According to r2SCAN+rVV10, C10H8N8Pt (space group C2/c, #15) has an electron band mass of 28.00 m₀.

At the r2SCAN+rVV10 level, RbTl2NpCl8 (space group P2/m, #10) shows a NN Np–Cl separation of 2.59 Å, a NN Tl–Cl separation of 2.86 Å and a NN Rb–Cl separation of 3.31 Å.

According to r2SCAN meta-GGA, Y2Cu7Al12 (space group P-3, #147) has a calculated band gap of 0.00 eV.

According to r2SCAN meta-GGA, HgCd2O3 (space group R-3m) (remark: elastically unstable) has a ρ of 8.68 g/cm3.